{"formula": "Ta5Mo", "sg": "Cmmm, orthorhombic", "xc": "HISS", "computed bandgap energy [eV]": 0.00}
{"formula": "VWS2Te2", "sg": "P3m1, trigonal", "case": "fixed NbWS2Te2 cell", "xc": "vdW-DF-cx+SOC", "computed bandgap energy [eV]": 0.00}
{"formula": "BaSr7Ge16", "sg": "Pm, monoclinic", "case": "fixed BaSr7Si16 cell", "xc": "HSE06", "computed bandgap energy [eV]": 0.49}
{"formula": "In4P3Bi", "sg": "P-43m, cubic", "xc": "r2SCANh", "computed bandgap energy [eV]": 0.34}
{"formula": "Ba2PtCuN", "sg": "P4/mmm, tetragonal", "xc": "vdW-DF-cx", "computed bandgap energy [eV]": 0.00}
{"formula": "3R-InSe", "case": "uniaxial strain ε = -1.5% along [1-100]", "measured": "unstrained InSe (rhombohedral, R3m): band gap 1.32 eV (indirect)", "xc": "rev-vdW-DF2", "computed bandgap energy [eV]": 0.25}
{"formula": "cubic perovskite SrSiO3", "case": "at p = 10 GPa", "xc": "HSE06", "computed bandgap energy [eV]": 5.41}
{"formula": "SrTe2", "sg": "I4/mcm, tetragonal", "xc": "HSE06", "computed bandgap energy [eV]": 0.89}